Crystal & Space group & Functional & Average distance between Se and its 3 nearest neighbours [Å] & Average distance between Te and its 3 nearest neighbours [Å] \\
\hline
HfTi$_2$Te$_5$Se & Cc & r²SCAN+D3(BJ) & 2.583 & 2.805 \\